Simulation summary

1. substitution of C7H5N2⁻ for H2O in aqueous [Fe(H2O)6]³⁺ to form [Fe(C7H6N2)(OH)(H2O)4]²⁺, ligand, in any protonation state: benzimidazole: ωB97M-V/SMD//B3LYP-D4 with no outer waters (remark: this method missed its lab check; the method's mean absolute error on like measurements is 8.1 log units) log10 of the stability constant at 25 °C 26.6, ΔrG⦵(25 °C) -151.7 kJ/mol